With GGA-PBEsol, we obtain for ordered In0.5Ga0.5P0.25As0.25Sb0.5 in Amm2, #38 a volume of 27.6 Å³ per atom. With r²SCAN, we obtain for ordered InP0.5Sb0.5 in P-4m2, #115 (at p = 3 GPa) a change in volume of -4.453 %.